Calculated properties

Within r²SCAN+rVV10, a neutral Mg atom on Ga's site in GaP(110) surface without adsorbates (1.25 nm² cell) is found to have an average Mg-host bond distance d$_{avg}$ (surface atomic layer) of 2.47 Å, an average Mg–host bond length for Mg in the second atomic layer of 2.52 Å, a mean Mg–host bond length d$_{avg}$ at a site in the third atomic layer of 2.47 Å, a mean length of the Mg atom's bonds to the host in the fourth atomic layer of 2.46 Å and a d$_{avg}$ of the Mg–host bonds with Mg in atomic layer 6 of 2.46 Å.